Calculated properties

Compound; Method; Remark; Pd d-band center relative to E_F, topmost layer [eV]
Mo(110) covered by one pseudomorphic Pd monolayer; r2SCAN+rVV10; the added element's arrangement is assumed; -2.57